Q: What does DFT-PBEsol give for tetragonal GePb4S5 (space group #79)?
A: The harmonic average of the effective mass of holes over crystal directions is 0.271 m0.

Q: What does r2SCAN+D3(BJ) give for triclinic C8H6N2O2Se4 (space group #2) (P = 1.5 GPa)?
A: The computed band gap E_g is 0.61 eV.

Q: What does hybrid DFT (HSE06) give for tetragonal Hg2PbTe4Zn (space group #82)?
A: The ΔE_f is -0.31 eV/atom.

Task: estimate the hybrid DFT (HSE06) result for tetragonal CuHfTi2 (space group #123).
Answer: mean density of states in a window of roughly ±0.2 eV centred on E_F 0.471 states/eV per atom and mean Fermi velocity ⟨v_F⟩ 3.197 10⁵ m/s